{"compound": "MoSe2", "system": "sheet", "method": "HSE06", "E_vac − E_CBM [eV]": 3.62}
{"compound": "orthorhombic CsAgCl2", "method": "PET-OMat-S (machine-learned potential)", "ΔH_f [eV atom⁻¹]": -1.37}
{"compound": "orthorhombic In2Ga3P2As3", "space_group": "Imm2", "system": "-3% axial strain in the [001] direction", "method": "PBEsol", "m_e* [m_e]": 0.03}
{"compound": "trigonal ScAlN2", "space_group": "P3m1", "method": "PBE0", "calculated lowest direct bandgap [eV]": 5.395}
{"compound": "hexagonal WMoS2Te2", "space_group": "P-6m2", "method": "LDA", "remark": "doubtful: the gap is so narrow that the bands may be crossed or inverted", "calculated lowest direct bandgap [eV]": 0.378}
{"compound": "hexagonal MnTe", "space_group": "P63/mmc", "system": "P = 0.5 GPa", "expt.": "MnTe (NiAs type, P63/mmc) at ambient pressure: ordered moment 5 μB (for Mn)", "method": "vdW-DF", "average Fermi velocity [10⁵ m/s]": 2.997, "maximum atom-resolved spin moment [μ_B]": 3.999}
{"compound": "tetragonal WPt", "space_group": "P4/mmm", "system": "uniaxially strained by -4.5% along [110], zero transverse strain", "method": "PET-OMat-S (machine-learned potential)", "elastic strain energy [meV/atom]": 40.56, "longitudinal stress in uniaxial tension (+) or compression (−) [GPa]": -19.50}
{"compound": "orthorhombic KVW2O9", "space_group": "Cmmm", "method": "PBE+U", "lattice parameter a [angstrom]": 7.472, "b-axis lattice constant [angstrom]": 12.70, "c lattice constant [angstrom]": 3.832}
{"compound": "rhombohedral Ge3Si7", "space_group": "R3m", "system": "(0001) biaxial strain, ε = +1.5%", "method": "PBE", "perpendicular strain ε_⊥ along the (0001) normal [%]": -0.536}
{"compound": "InScNP", "space_group": "P3m1", "system": "+1.5% biaxial strain in the (0001) plane", "method": "PBE", "lowest optical phonon frequency at Γ (imaginary shown as negative) [cm-1]": 95.33}
{"compound": "tetragonal W4BS", "space_group": "I-4m2", "method": "r2SCAN+rVV10", "mean density of states in a window of roughly ±0.2 eV centred on E_F [states/eV per atom]": 0.594}
{"compound": "SiO2", "space_group": "Ima2", "expt.": "SiO2 (amorphous): band gap 8.9 eV (approximate)", "method": "HSE06@PBE", "calculated energy band gap [eV]": 7.41}